1. clean Cu(111), B atom (in B2H5; bonded to 3 H and B, and to 3 Cu of the surface) of the adsorbed product of the step B2H6 → H* + B2H5* (B2H6 dissociates at its B-H bond), adsorbate coverage of 1.14 per nm²: r2SCAN+rVV10 (remark: the product may have lower forms) minimum bond distance r_min(B–H) 1.24 Å, longest B-H bond distance 1.33 Å, boron–boron bond length 1.77 Å, shortest adsorbate–surface B–Cu distance 2.12 Å, longest adsorbate–surface B–Cu bond 2.21 Å, Δz above the uppermost heavy atom of the adsorbate-free surface 1.7 Å